| compound | space group | functional | magnetic moment [μB/atom] | expt. |
|---|---|---|---|---|
| triclinic LuWO4Cl | P-1 | r2SCAN meta-GGA | 0.00 | - |
| monoclinic Te3Cl2 (tritellurium dichloride) | P21/c | r²SCAN+rVV10 | 0.00 | - |
| orthorhombic Rb2P3 | Fmmm | LAK | 0.00 | - |
| B1 europium selenide | - | HSE06 hybrid DFT | 3.50 | saturation moment per atom 3.38 μB |
| tetragonal GdMg4Tl3 | P4/mmm | r2SCAN meta-GGA | 0.00 | - |
| orthorhombic YbAg2 | Imma | r2SCAN meta-GGA | 0.00 | - |
| triclinic Ba3MoB2O9 | P1 | GGA-PBE | 0.00 | - |
| rhombohedral Li2CePt2As2 | R-3m | r2SCAN meta-GGA | 0.12 | - |
| stannite Cu2HgSiTe4 | I-42m | HSEsol | 0.00 | - |
| orthorhombic Sr2MnGaO5 | Ima2 | r²SCAN+rVV10 | 0.00 | - |
| cubic Li2RuRh3Ga2 | Pn-3m | r2SCAN meta-GGA | 0.17 | - |
| tetragonal Mn6Au2Sn | I4/mmm | r2SCAN meta-GGA | 0.00 | - |
| RbMn3CrO8 | Cm | r²SCAN+rVV10 | 0.00 | - |
| TaV2Si | I-42m | r2SCAN meta-GGA | 0.00 | - |
| orthorhombic PbCuO2 | Pmma | r2SCAN meta-GGA | 0.00 | - |
| KAg2BaO4 | P4/mmm | r2SCAN meta-GGA | 0.00 | - |